PBEsol+SOC gives a sheet of GeSb2Te4 (remark: doubtful) an E$_{vac}$ − E$_{F}$ of 4.45 eV. GGA-PBEsol gives a sheet of silver tantalum sulfide (AgTa$_{2}$S$_{4}$) an E$_{vac}$ − E$_{F}$ of 5.63 eV. PW91 predicts that a sheet of HfSeTe (cell parameters taken from VSeTe) (remark: doubtful) has an E$_{vac}$ − E$_{F}$ of 4.81 eV. GGA-PBE gives a sheet of W$_{4}$STe$_{7}$ an E$_{vac}$ − E$_{F}$ of 4.35 eV. GGA-PBEsol gives a sheet of scandium vanadium telluride (ScVTe$_{10}$) (remark: doubtful) an E$_{vac}$ − E$_{F}$ of 4.80 eV. RPBE predicts that a sheet of MoSeTe has an E$_{vac}$ − E$_{F}$ of 4.59 eV. optB88-vdW gives a sheet of Sn$_{3}$SSe$_{3}$Te$_{2}$ (remark: doubtful) an E$_{vac}$ − E$_{F}$ of 5.73 eV. revPBE predicts that a sheet of SnIn2Te4 has an E$_{vac}$ − E$_{F}$ of 4.86 eV.